Computed values

Task: estimate the r²SCAN result for ZrNbWN5 [P21].
Answer: calculated electronic band gap 1.33 eV

Task: estimate the HSEsol result for Cu₂FeGaS₄ [I-42m].
Answer: calculated electronic band gap 1.30 eV

Task: estimate the r²SCAN result for Rb₃Y₂(AsO₄)₃ [C2/c].
Answer: calculated electronic band gap 4.87 eV

Task: estimate the r2SCAN+U result for CuMgV₂O₆ [Pca2₁].
Answer: calculated electronic band gap 0.80 eV